DFT results

wurtzite AlN [P63mc], Mo on Al's site, charge 0, spin 1/2, about Cs symmetry, nucleus: Mo with 5 N at 1.98 to 2.63 Å, part of the defect and with the most spin
functional: PBEsol on HSE06 geometries
remark: not checked against measurements; the ground state is unsure
molybdenum-95 NQCC: -3.96 MHz